Calculated properties

1. clean Ru(0001) surface, (1-ethyl-1,4-cyclohexadiene)(ethylbenzene)ruthenium adsorbed on a full inhibitor layer of bis(dimethylamino)dimethylsilane (bound by SiMe2(NMe2)2 → SiC6H17N2* + ½ H2; 1.9 per nm²), less one molecule per cell,, 1.57 nm² supercell: transition-state theory on r²SCAN+rVV10 (remark: not checked against measurements; with estimated vibrations) Arrhenius activation energy of molecular desorption at 250 °C 1.66 eV, log10 of the desorption prefactor of the molecularly adsorbed species in s⁻¹ at 250 °C 17.2, log10[k_des,mol (s⁻¹)] at 150 °C -2.7, log10[k_des,mol (s⁻¹)] at 250 °C 1.1, log10[k_des,mol (s⁻¹)] at 350 °C 3.7
2. bare C54-TiSi2(001), MoO2Cl2 adsorbed on a full inhibitor layer of aniline (bound by aniline → C6H6N* + H*; 4.5 per nm²), less one molecule per cell,, 1.57 nm² cell: transition-state theory on optB88-vdW//r²SCAN+rVV10 (remark: not checked against measurements; the slab has a lower form; with estimated vibrations) Arrhenius activation energy of molecular desorption at 400 °C 1.14 eV, log10[k_des,mol (s⁻¹)] at 250 °C 8.2, log10[k_des,mol (s⁻¹)] at 400 °C 10.7, log10[k_des,mol (s⁻¹)] at 550 °C 12.2
3. non-crystalline HfO2 with 6.7 surface OH groups per square nanometer, methoxo(methyl)bis(methylcyclopentadienyl)hafnium adsorbed on a full inhibitor layer of aniline (bound by aniline + OH* → C6H6N* + H2O; 4.2 per nm²), 1.19 nm² supercell: transition-state theory on r²SCAN+rVV10 (remark: not checked against measurements; one patch of a glass that a learned potential made; with estimated vibrations) Arrhenius activation energy of molecular desorption at 250 °C 0.69 eV, log10 of the desorption prefactor of the molecularly adsorbed species in s⁻¹ at 250 °C 18.8, log10[k_des,mol (s⁻¹)] at 150 °C 10.5, log10[k_des,mol (s⁻¹)] at 250 °C 12.1
4. clean Mo(110) surface, MoO2Cl2 adsorbed on a full inhibitor layer of butanoic acid (bound by nPrCOOH → C4H7O* + O* + ½ H2; 3.9 per nm²), 1.54 nm² supercell: transition-state theory on optB88-vdW//r²SCAN+rVV10 (remark: not checked against measurements; it binds more strongly between the inhibitors; the inhibitors move aside, over an unknown barrier; with estimated vibrations) Arrhenius activation energy of molecular desorption at 400 °C 1.05 eV, log10[k_des,mol (s⁻¹)] at 250 °C 8.1, log10[k_des,mol (s⁻¹)] at 400 °C 10.3, log10[k_des,mol (s⁻¹)] at 550 °C 11.7
5. clean W(110) surface, MoCl5 adsorbed on a full inhibitor layer of methanethiol (bound by MeSH → CH3S* + ½ H2; 8.1 per nm²), 1.48 nm² supercell: transition-state theory on optB88-vdW//r²SCAN+rVV10 (remark: not checked against measurements; each molecule is taken to wait as the bound ion; the adsorbed precursor is ionized, so this holds only at about one per cell; with estimated vibrations) Arrhenius activation energy of molecular desorption at 400 °C 1.95 eV, log10[k_des,mol (s⁻¹)] at 250 °C -2.0, log10[k_des,mol (s⁻¹)] at 400 °C 2.3, log10[k_des,mol (s⁻¹)] at 550 °C 4.9
6. non-crystalline SiO2 with 4.1 surface OH groups per square nanometer, HfCl4 adsorbed on a full inhibitor layer of butyl(dimethylamino)dimethylsilane (bound by SiMe2(nBu)(NMe2) + H* → SiC6H15* + C2H7N; 2.1 per nm²), less one molecule per cell,, 1.45 nm² supercell: transition-state theory on ωB97M-V//r²SCAN+rVV10 (remark: not checked against measurements; one patch of a glass that a learned potential made; the slab has a lower form; with estimated vibrations) Arrhenius activation energy of molecular desorption at 250 °C 1.03 eV, log10[k_des,mol (s⁻¹)] at 150 °C 5.5, log10[k_des,mol (s⁻¹)] at 250 °C 7.9, log10[k_des,mol (s⁻¹)] at 350 °C 9.5
7. amorphous Si3N4 with 4.3 NH2 and 4.3 NH per nm², carrying the product of N-H* + Mo(NtBu)2(NMe2)2 → N-Mo(NtBu)2(NMe2)* + HNMe2, H2 adsorbed, 2.33 nm² supercell: transition-state theory on HSE06-D3(BJ)//r²SCAN+rVV10 (remark: not checked against measurements; one patch of a glass that a learned potential made; the slab has a lower form) Arrhenius activation energy of molecular desorption at 250 °C 0.02 eV, log10[k_des,mol (s⁻¹)] at 150 °C 12.7, log10[k_des,mol (s⁻¹)] at 250 °C 12.8, log10[k_des,mol (s⁻¹)] at 350 °C 12.8, log10[k_des,mol (s⁻¹)] at 450 °C 12.8
8. bare Cu(111), HfCl4 adsorbed on a full inhibitor layer of hexafluoroacetylacetone (enol) (bound by Hhfac → C5HO2F6* + ½ H2; 2.7 per nm²), less one molecule per cell,, 1.48 nm² cell: transition-state theory on r²SCAN+rVV10 (remark: not checked against measurements; with estimated vibrations) Arrhenius activation energy of molecular desorption at 250 °C 1.18 eV, log10 of the desorption prefactor of the molecularly adsorbed species in s⁻¹ at 250 °C 16.8, log10[k_des,mol (s⁻¹)] at 150 °C 2.8, log10[k_des,mol (s⁻¹)] at 250 °C 5.5, log10[k_des,mol (s⁻¹)] at 350 °C 7.3
9. TiN(100) (clean surface), MoCl5 adsorbed on a full inhibitor layer of bis(dimethylamino)dimethylsilane (bound by SiMe2(NMe2)2 → SiC4H12N* + C2H6N*; 1.1 per nm²), 1.78 nm² supercell: transition-state theory on r²SCAN+rVV10 (remark: not checked against measurements; with estimated vibrations) Arrhenius activation energy of molecular desorption at 400 °C 4.53 eV, log10 of the desorption prefactor of the molecularly adsorbed species in s⁻¹ at 400 °C 19.3, log10[k_des,mol (s⁻¹)] at 250 °C -24.4, log10[k_des,mol (s⁻¹)] at 400 °C -14.7, log10[k_des,mol (s⁻¹)] at 550 °C -8.5
10. non-crystalline Ta2O5 with 4.7 surface OH groups per square nanometer, tetrakis(dimethylamido)hafnium adsorbed on a full inhibitor layer of butanethiol (bound by BuSH + OH* → C4H9S* + H2O; 3.1 per nm²), 1.27 nm² supercell: transition-state theory on r²SCAN+rVV10 (remark: not checked against measurements; one patch of a glass that a learned potential made; the slab has a lower form; with estimated vibrations) Arrhenius activation energy of molecular desorption at 250 °C 1.28 eV, log10 of the desorption prefactor of the molecularly adsorbed species in s⁻¹ at 250 °C 23.7, log10[k_des,mol (s⁻¹)] at 150 °C 8.5, log10[k_des,mol (s⁻¹)] at 250 °C 11.4
11. non-crystalline TiO2 with 4.1 surface OH groups per square nanometer, tetrakis(tert-butoxo)hafnium adsorbed, 1.46 nm² supercell: transition-state theory on HSE06-D3(BJ)//r²SCAN+rVV10 (remark: not checked against measurements; crowded by its periodic images; one patch of a glass that a learned potential made) Arrhenius activation energy of molecular desorption at 250 °C 2.55 eV, log10[k_des,mol (s⁻¹)] at 150 °C -8.4, log10[k_des,mol (s⁻¹)] at 250 °C -2.6, log10[k_des,mol (s⁻¹)] at 350 °C 1.3, log10[k_des,mol (s⁻¹)] at 450 °C 4.1
12. non-crystalline Al2O3 with 7.2 surface OH groups per square nanometer, MoOCl4 adsorbed on a full inhibitor layer of aniline (bound by aniline + OH* → C6H6N* + H2O; 4.5 per nm²), less one molecule per cell,, 1.11 nm² supercell: transition-state theory on optB88-vdW//r²SCAN+rVV10 (remark: not checked against measurements; one patch of a glass that a learned potential made; the slab has a lower form; with estimated vibrations) Arrhenius activation energy of molecular desorption at 400 °C 1.22 eV, log10[k_des,mol (s⁻¹)] at 250 °C 5.7, log10[k_des,mol (s⁻¹)] at 400 °C 8.3, log10[k_des,mol (s⁻¹)] at 550 °C 10.0
13. amorphous MoO3 with 4.1 OH per nm² (a model of molybdenum's native oxide), MoOCl4 adsorbed, 1.46 nm² cell: transition-state theory on ωB97M-V//r²SCAN+rVV10 (remark: not checked against measurements; one patch of a glass that a learned potential made) Arrhenius activation energy of molecular desorption at 250 °C 0.76 eV, log10[k_des,mol (s⁻¹)] at 150 °C 7.9, log10[k_des,mol (s⁻¹)] at 250 °C 9.7, log10[k_des,mol (s⁻¹)] at 350 °C 10.9, log10[k_des,mol (s⁻¹)] at 450 °C 11.7